DFT results

CdSeTeZn (#160) was studied in PBE, where its mean atomic volume equals 29 Å3/atom.

A two-dimensional (2D) nanosheet of S5SeW3 was studied in r²SCAN (remark: doubtful), where its E_vac − E_VBM equals 5.9 eV.

Within PBE, a slab model of the (001) surface of strontium sulfide (thickness ≈ 12 Å, Mg substituted for the outermost Sr) is found to have an avg. NN distance rNN of 2.679 Å, a vertical height h between the lowest and highest atoms of 8.778 Å and a first-neighbor distance from a substitutional site to the film's host atoms of 2.518 Å.

Within MACE-MPA-0 (machine-learned potential), a neutral vacant silicon site in ordered Ge0.75Si0.25 (#186) (32-atom supercell, Ge-rich conditions) is found to have an energy of formation of 1.9 eV.

Within PBEsol, a neutral vacant copper site in L11 CuNi (#166) (32-atom supercell, Cu-rich conditions) is found to have an energy of formation of 1.5 eV.

Within PBE, Cl2LiNaO8 (#38) (remark: doubtful) is found to have an E_f of -0.5 eV/atom.

Within PBEsol, Cu substituting for Zn (site 2 of 2) in MgCd3Zn2O6 (P3m1) (25% Cu) (remark: doubtful: the moment doesn't fit the electron count, so bands are partly filled on this k-mesh) is found to have a total spin moment per cell of 0.811 Bohr magnetons and a highest spin magnetic moment among all atomic sites of 0.456 Bohr magnetons.

A sheet of AgGaBr4 (C2/m) (2 layers) was studied in PBE+D3(BJ), where its me* equals 0.50 mₑ.

Within PBEsol, Al2MgSe4 (#227) is found to have a mean atomic volume of 22 Å3/atom.

A (10-11) slab of GST124 (#166) (11.3 Å thick film) was studied in PBEsol (remark: doubtful), where its density of states within about 0.2 eV of the Fermi energy equals 0.454 states/eV per atom.

Within PBEsol, a neutral O vacancy (site 2 of 6) in monoclinic WO3 (P21/c) (32-atom cell) (remark: doubtful: the moment doesn't fit the electron count, so bands are partly filled on this k-mesh) is found to have a total spin moment per cell of 0.599 Bohr magnetons and a highest spin magnetic moment among all atomic sites of 0.067 Bohr magnetons.

A sheet of La2N2IBr was studied in optB86b-vdW (remark: doubtful), where its conduction band minimum below the vacuum level equals 4.6 eV.

Within rSCAN, Al8As3PSb4 (#160) (remark: doubtful: it includes the strain energy of another functional's geometry) is found to have a ΔE_mix vs. R3m Al2AsSb and R3m Al2PSb of 1.054 meV per atom.

Within PBEsol, RbKNb2O6 (P4/mmm) is found to have a mean atomic volume of 13 Å3/atom.

Ag6As5Ca6P (#174) was studied in PBE (remark: doubtful: it includes the strain energy of another functional's geometry), where its ΔE_mix vs. P-62m CaAgP and P-62m CaAgAs equals 0.563 meV per atom.

Within PBE, the (001) surface of RuNi2Si6 (Immm) (5.8 Å film) is found to have a work function of 5.0 eV.

Silicon-site gallium in ordered Ge0.5Si0.5O2 (#82) (1 out of 5) was studied in LDA, where its total spin moment per cell equals 1 Bohr magnetons and its highest spin magnetic moment among all atomic sites equals 0.124 Bohr magnetons.

Within PBEsol, a neutral Pt vacancy in MnPtSb (F-43m) (24-atom cell) is found to have a density of states within about 0.4 eV of the Fermi energy of 0.340 states/eV per atom, a spin polarisation near the Fermi level of 53.20 %, a total spin moment per cell of 32.17 Bohr magnetons and a highest spin magnetic moment among all atomic sites of 3.838 Bohr magnetons.

A neutral vacant ruthenium site (next to 2 Ge, 6 Ru and 5 Si) in ordered RuGe0.25Si0.75 (#146) (32-atom supercell, referenced to the pure elements) was studied in BLYP (remark: doubtful: it includes the strain energy of another functional's geometry), where its energy of formation equals 0.1 eV.

Sb substituting for Mg (site 2 of 2) in Mg4GeSiO8 (P3m1) (1 in 8) was studied in mBJ, where its calculated widest band gap in the vicinity of the Fermi level equals 2.401 eV and its calculated E_LUMO − E_HOMO equals 0.000 eV.

A (100) slab of rutile-type chromium dioxide (8.8 Å thick film) was studied in LDA, where its work function equals 6.3 eV.

Within PBE+D3(BJ), a two-dimensional (2D) nanosheet of indium monotelluride (#160) (layer count 3) (remark: doubtful) is found to have an E_vac − E_VBM of 4.9 eV.

Within PBEsol+U, cadmium-site copper in Al2CdHfO6 (#164) (1 out of 4) is found to have a total spin moment per cell of 1 Bohr magnetons and a highest spin magnetic moment among all atomic sites of 0.620 Bohr magnetons.

Within r²SCAN, P substituting for S (site 1 of 6) in HgZnS2 (P3m1) (1 in 18) is found to have a lattice constant a of 3.965 Å, a c of 19.91 Å, a doped-site bond distance d_avg, averaged over the 4 nearest neighbours of 2.398 Å and a per-atom volume change ΔV/V0 of -0.062 %.

Within HSE06@PBE, a neutral vacant selenium site (site 1 of 6) in ordered In0.5Ga0.5Se (#156) (36 atoms per supercell) is found to have a calculated widest band gap in the vicinity of the Fermi level of 0.663 eV and a calculated E_LUMO − E_HOMO of 0.663 eV.

In experiments on In (I4/mmm), the mean surface energy is 0.63 J/m² (generally measured just below melting point). A (111) slab of bcc indium (5.5 Å thick film) was studied in r²SCAN (remark: doubtful: it includes the strain energy of another functional's geometry), where its surface energy equals 0.3 J/m^2.

A (10-10) slab of AlGa5N6 (#157) (14.4 Å thick film) was studied in MACE-MPA-0 (machine-learned potential), where its surface energy equals 1.6 J/m^2.

Experimentally, H4O3Sr (Pmc21) has a formation enthalpy of -302.3 kcal/mol, or -1.639 eV/atom (298 K). H4O3Sr (#26) was studied in PBE+D3(BJ), where its E_f equals -1.6 eV/atom.

Within HSE06, a (11-20) slab of ordered Cd0.5Zn0.5Te (#156) (8.8 Å thick film) is found to have an E_vac − E_VBM of 5.9 eV.

Within PBE, ruthenium-site germanium in C4Nb3Ru2Ta3 (#164) (Ge doping level: 25%) is found to have a lattice constant a of 3.131 Å, a c of 18.59 Å, a doped-site bond distance d_avg, averaged over the 12 nearest neighbours of 2.960 Å and a per-atom volume change ΔV/V0 of 0.313 %.

A two-dimensional (2D) nanosheet of SSeW was studied in PBE, where its lattice constant a equals 3.252 Å, its b-axis length equals 16.87 Å and its vertical height h between the lowest and highest atoms equals 3.436 Å.

Ru3Sc2Ti (#164) was studied in LDA (remark: doubtful: it includes the strain energy of another functional's geometry), where its ΔE_mix vs. Pm-3m ScRu and Pm-3m TiRu equals -3.020 meV per atom.